Indium impurity atoms dissolved in trimolybdenum silicide in Pm$\bar{3}$n (chemical potentials bounded by the elemental phases or spontaneous vacancy formation, competing compounds not considered) was studied in optB86b-vdW on r²SCAN geometries (remark: the same calculation in r2SCAN missed its lab check; this route is in doubt), where its Q (V_Mo mechanism, equilibrium, Mo-rich, from the most stable site) equals 6.25 eV and its Q (V_Mo mechanism, equilibrium, Si-rich, from the most stable site) equals 4.22 eV. Vanadium impurity atoms dissolved in Mo$_{3}$Al in Pm$\bar{3}$n (chemical potentials bounded by the elemental phases or spontaneous vacancy formation, competing compounds not considered) was studied in PBEsol on r²SCAN geometries (remark: the same calculation in r2SCAN missed its lab check; this route is in doubt), where its Q (V_Mo mechanism, equilibrium, Mo-rich, from the most stable site) equals 6.64 eV and its Q (V_Mo mechanism, equilibrium, Al-rich, from the most stable site) equals 6.32 eV. Within optB86b-vdW on r²SCAN geometries, iron impurity atoms dissolved in dimolybdenum carbide in Pbcn (chemical potentials bounded by the elemental phases or spontaneous vacancy formation, competing compounds not considered) (remark: the same calculation in r2SCAN missed its lab check) is found to have a Q (V_Mo mechanism, equilibrium, Mo-rich, from the most stable site) of 5.01 eV and a Q (V_Mo mechanism, equilibrium, C-rich, from the most stable site) of 4.73 eV.